Within DFT (PBEsol), a Zn-for-Co substitution (Zn_Co) in L11 CoPt (dopant: Zn, 6.25%) is found to have a D(E) averaged from about 0.4 eV below to about 0.4 eV above EF of 1.100 states/eV per atom, a spin polarization near EF of -59.81 %, a cell spin magnetic moment of 30.71 Bohr magnetons and a largest local spin magnetic moment μ_spin of 1.823 Bohr magnetons.

Within DFT (PBE), Sn6Ge5Si [P1, No. 1] is found to have a D(E) averaged from about 0.4 eV below to about 0.4 eV above EF of 0.107 states/eV per atom.

A S-for-N substitution (S_N) in Ga2NAs [R3m, No. 160] (1/7 substitution) was studied in MS2, where its D(E) averaged from about 0.4 eV below to about 0.4 eV above EF equals 0.111 states/eV per atom.

Ag3PtAu2 [C2, No. 5] was studied in DFT (PBEsol), where its D(E) averaged from about 0.4 eV below to about 0.4 eV above EF equals 0.315 states/eV per atom and its energy relative to the composition-weighted average of Ag2Au and Pt2Au in their C2/c forms equals -10.35 meV/atom.

Within AM05, Nb substituting for Zr in Zr2N [P42/mnm] (25% Nb) is found to have a D(E) averaged from about 0.4 eV below to about 0.4 eV above EF of 0.468 states/eV per atom.

Within GFN1-xTB (tight binding), the neutral Se vacancy (V_Se) (site 3 of 4) in NbWMo2Se8 [P-6m2, No. 187] (36 atoms per supercell) is found to have a D(E) averaged from about 0.4 eV below to about 0.4 eV above EF of 0.373 states/eV per atom.

Within vdW-DF2, a Pt-for-Co substitution (Pt_Co) (site 1 of 2) in TaWCo6 [P-6m2, No. 187] (dopant: Pt, 5.56%) is found to have a D(E) averaged from about 0.4 eV below to about 0.4 eV above EF of 0.782 states/eV per atom, a spin polarization near EF of -10.34 %, a cell spin magnetic moment of 6.035 Bohr magnetons and a largest local spin magnetic moment μ_spin of 0.459 Bohr magnetons.

A neutral Nb vacancy (site 1 of 2) in Nb2C [Pnma] (24-atom cell) was studied in DFT (PBEsol), where its D(E) averaged from about 0.4 eV below to about 0.4 eV above EF equals 0.558 states/eV per atom.

A Cr-for-vanadium substitution (Cr_V) in TiVO4 [Cmmm, No. 65] (1/4 substitution) was studied in DFT (PBEsol), where its D(E) averaged from about 0.4 eV below to about 0.4 eV above EF equals 0.357 states/eV per atom, its spin polarization near EF equals 83.96 %, its cell spin magnetic moment equals 4.998 Bohr magnetons and its largest local spin magnetic moment μ_spin equals 2.494 Bohr magnetons.

Within rVV10, δ-MoN [P63mc] is found to have a D(E) averaged from about 0.4 eV below to about 0.4 eV above EF of 0.401 states/eV per atom.

MoVS4 [P-6m2, No. 187] was studied in r2SCAN+D3(BJ), where its D(E) averaged from about 0.4 eV below to about 0.4 eV above EF equals 0.156 states/eV per atom, its spin polarization near EF equals -36.30 % and its largest local spin magnetic moment μ_spin equals 0.851 Bohr magnetons.

A Ga-for-Al substitution (Ga_Al) (14-fold site) in ZrMn4Al8 [I4/mmm, No. 139] (dopant: Ga, 12.5%) was studied in DFT (PBEsol), where its D(E) averaged from about 0.4 eV below to about 0.4 eV above EF equals 0.677 states/eV per atom.

Within r2SCAN meta-GGA, Ti4Ge3Si5 [C2] is found to have a D(E) averaged from about 0.4 eV below to about 0.4 eV above EF of 0.339 states/eV per atom.

Within r2SCAN meta-GGA, an Ag-for-Pt substitution (Ag_Pt) in NiAs-type PtSn [P6_3/mmc, No. 194] (dopant: Ag, 6.25%) is found to have a D(E) averaged from about 0.4 eV below to about 0.4 eV above EF of 0.365 states/eV per atom.

Within GFN1-xTB (tight binding), SnSi4C3Ge2 [P3m1, No. 156] is found to have a D(E) averaged from about 0.4 eV below to about 0.4 eV above EF of 0.139 states/eV per atom.

Within DFT (PBE), ordered Hf0.5Zr0.25Ti0.25N [P2/m, No. 10] is found to have a D(E) averaged from about 0.4 eV below to about 0.4 eV above EF of 0.374 states/eV per atom.